Simulation summary

| compound | symmetry | method | highest phonon frequency at q = 0 for the cell used in the calculation [cm-1] |
|---|---|---|---|
| calcium ruthenium hydride Ca2RuH6 | Fm-3m | DFT (LDA) | 1843 |
| cadmium lead zinc selenide Cd2PbZnSe4 | I-42m | DFT-HSE06 | 191.9 |